Task: estimate the r²SCAN result for CaMo3P (P-3m1).
Answer: E_f -0.5 eV per atom

Q: What does HSE give for tetragonal Si2O3NH (I-42d, #122)?
A: The computed VBM–CBM gap is 6.0 eV.

Task: estimate the r2SCAN+U result for trigonal TiW2O6 (P3m1, #156).
Answer: computed VBM–CBM gap 1.1 eV

Q: What does r2SCANh give for MnRuIrBe (P4mm)?
A: The E_f is -0.4 eV per atom.

Q: What does r²SCAN give for BaOs2O6 (P4/mmm)?
A: The crystallographic density D_x is 8.60 g/cc and the cohesion energy is 5.49 eV per atom.

Task: estimate the r²SCAN result for InNbWN4 (Cm).
Answer: magnetic moment 0.0 μ_B/atom

Q: What does r²SCAN give for YAl3O6 (C2/c) (no spin)?
A: The crystallographic density D_x is 4.14 g/cc and the cohesion energy is 6.64 eV per atom.

Q: What does r2SCAN+rVV10 give for triclinic Sc2VTe5 (P-1, #2)?
A: The crystallographic density D_x is 5.57 g/cc, the energy relative to competing phases is 93 meV/atom, the cohesion energy is 4.25 eV per atom and the electronic density of states at the Fermi level N(E_F) is 0.35 per eV per atom.

Q: What does r2SCAN+rVV10 give for tetragonal ZrZnBi2 (P4/nmm, #129)?
A: The atomic volume is 25 Å³/atom.

Q: What does r²SCAN give for a (100) slab of cubic Cs5Bi3Br10F4 (Fm-3m, #225) (remark: perhaps lowered by a distortion)?
A: The γ_surf is 0.2 J/m².

Task: estimate the r2SCAN+U result for tetragonal KVO(PO4) (P4/n, #85) (remark: the magnetic order is undecided).
Answer: largest atomic magnetic moment 0.71 μ_B, μ_0M 0.09 T and energetic preference for ferromagnetism over the lowest-lying alternative ordering 0.0 meV per magnetic atom

Task: estimate the r2SCANh result for GaAlTe2 (P21).
Answer: E_f -0.5 eV per atom

Task: estimate the r²SCAN result for monoclinic BaSrHf2N4 (P21/m, #11).
Answer: E_f -1.6 eV per atom

Q: What does r²SCAN give for a (001) slab of monoclinic Na2OsVO6 (C2/m, #12)?
A: The γ_surf is 0.9 J/m².

Task: estimate the r²SCAN result for tetragonal SrCuSF (P4/nmm, #129).
Answer: compression modulus 74 GPa

Q: What does r2SCAN+rVV10 give for rhombohedral CaNbSe3 (R-3, #148)?
A: The crystallographic density D_x is 4.77 g/cc, the energy relative to competing phases is 239 meV/atom, the cohesion energy is 4.72 eV per atom and the electronic density of states at the Fermi level N(E_F) is 0.45 per eV per atom.

Q: What does HSE give for cubic TlAcTe2 (Fm-3m, #225)?
A: The computed VBM–CBM gap is 1.1 eV.

Q: What does r²SCAN give for FeCo3 (P-6m2)?
A: The atomic volume is 11 Å³/atom.

Q: What does r²SCAN give for monoclinic Ga5Hf11O22 (Pc, #7) (no spin)?
A: The E_f is -3.2 eV per atom.

Task: estimate the HSE result for Rb2TlBi2F10 (Pmmm).
Answer: computed VBM–CBM gap 3.1 eV

Q: What does r2SCAN+rVV10 give for Sr2YBiSe5 (C2/m)?
A: The crystallographic density D_x is 5.18 g/cc, the energy relative to competing phases is 28 meV/atom and the cohesion energy is 4.48 eV per atom.

Task: estimate the r²SCAN result for trigonal SrZr2O5 (P-3, #147).
Answer: magnetic moment 0.0 μ_B/atom

Q: What does r2SCAN+rVV10 give for hexagonal Si2Se3 (P6122, #178)?
A: The atomic volume is 27 Å³/atom.

Q: What does r2SCAN+rVV10 give for trigonal MgC (P3, #143)?
A: The atomic volume is 17 Å³/atom.